[DFT-PBEsol] p(2×2) buckled-dimer reconstruction of clean Ge(100), band of the skeletal bend at Ge bonded to three Ge and N (mixed with the motion of the slab's own bonds; skeletal bend at N bonded to two C and Ge; one mode per cell) at the reacting site after the step Hf(NMe2)4 → Hf(NMe2)3* + NMe2*, in-plane cell area of 1.3 nm² (remark: not checked against measurements; another conformer than in r2SCAN+rVV10; the product may have lower forms; rough, from few k-points): infrared intensity (per cell, summed over both in-plane directions) = 66 km/mol
[rev-vdW-DF2] β-Si3N4(0001) with 6.0 NH2 and 6.0 NH per nm², band of the O-C stretch of CH3 bonded to O (2 modes per cell) at the reacting site after the step N-H* + Si(nPr)(OMe)3 → N-Si(nPr)(OMe)2* + MeOH, 1.5 nm² cell (remark: not checked against measurements; the product may have lower forms): infrared intensity (per cell, field normal to the surface) = 29 km/mol
[rev-vdW-DF2] hydroxylated (0001) surface of α-Al₂O₃ at a bridging OH coverage of 15.3 nm⁻², band of the bend of OH bonded to two Al (mixed with the symmetric Mo-O stretch of O bonded to two Al and Mo; the 3rd highest in wavenumber of 3 such; 2 modes per cell) at the reacting site after the step O-H* + (O)2MoF4* → (O)3MoF3* + HF (earlier: MoF6 binds at O-H and loses F as HF, then the grafted group loses F as HF to another O-H), in-plane cell area of 1.4 nm² (remark: not checked against measurements; the product may have lower forms): infrared intensity (per cell, field normal to the surface) = 66 km/mol
[rev-vdW-DF2] α-cristobalite SiO2(101) with 4.9 single silanols per nm², band of the C-C stretch of CH3 bonded to C (mixed with the rock of CH3 bonded to C; the lower in wavenumber of 2 such; 4 modes per cell) at the reacting site after the step O-H* + Hf(NEt2)4 → O-Hf(NEt2)3* + HNEt2, 1.6 nm² cell (remark: not checked against measurements; the product may have lower forms): infrared intensity (per cell, field normal to the surface) = 23 km/mol
[DFT-PBEsol] a-InGaZnO₄ (6.9 OH/nm²), band of the bend of OH bonded to Ga (2 modes per cell) at the reacting site before the step O-H* + O-SiH2(NHtBu)* → (O)2SiH2* + tBuNH2 (earlier: SiH2(NHtBu)2 binds at O-H and loses NHtBu as tBuNH2), in-plane cell area of 1.2 nm² (remark: not checked against measurements; one small patch, and a learned potential made the glass; rough, from few k-points): infrared intensity (per cell, summed over both in-plane directions) = 120 km/mol
[rev-vdW-DF2] Si(100)-(2×1), with one H on each dimer atom, band of the antisymmetric Mo-Cl stretch of Cl bonded to Mo (mixed with the motion of the slab's own bonds; 2 modes per cell) at the reacting site after the step Si-H* + MoOCl4 → Si-MoOCl3* + HCl, 1.2 nm² cell (remark: not checked against measurements; the product may have lower forms; less sure, as it couples to atoms that were held): infrared intensity (per cell, field normal to the surface) = 3.4 km/mol
[r²SCAN+rVV10] Mo(110) with no preadsorbed species, band of the bend of CH bonded to two C and Mo (the 3rd highest in wavenumber of 3 such; 2 modes per cell) at the reacting site after the step C5H5* → C5H4* + H* (earlier: Cp is adsorbed alone), in-plane cell area of 1.1 nm² (remark: not checked against measurements; the product may have lower forms): infrared intensity (per cell, field normal to the surface) = 16 km/mol
[rev-vdW-DF2] Ru(0001) with no preadsorbed species, band of the in-plane vibration of H bonded to three Ru (mixed with the up-and-down vibration of H bonded to three Ru; the higher in wavenumber of 2 such; one mode per cell) at the reacting site after the step BH3 → BH2* + H*, in-plane cell area of 1.0 nm² (remark: not checked against measurements; the product may have lower forms): infrared intensity (per cell, field normal to the surface) = 0.2 km/mol
[DFT-PBEsol] aminated monoclinic HfO2(001), with 3.8 bridging NH2 and 3.8 bridging OH per nm², band of the twist of NH2 bonded to two Hf (one mode per cell) at the reacting site after the step N-H* + MoO2Cl2 → N-MoO2Cl* + HCl, 1.1 nm² cell (remark: not checked against measurements; the product may have lower forms; rough, from few k-points): infrared intensity (per cell, summed over both in-plane directions) = 93 km/mol
[rev-vdW-DF2] Ir(111) with no preadsorbed species, band of the skeletal bend at C bonded to three C and Pt (mixed with the skeletal bend at Ir bonded to C and 9 Ir; skeletal bend at CH bonded to two C, Ir and Pt; the highest in wavenumber of 3 such; one mode per cell) at the reacting site after the step Pt(MeCp)Me3 → C9H15Pt* + H* (Pt(MeCp)Me3 dissociates at a C-H bond of the ring's methyl), in-plane cell area of 1.0 nm² (remark: not checked against measurements; the product may have lower forms): infrared intensity (per cell, field normal to the surface) = 0.0 km/mol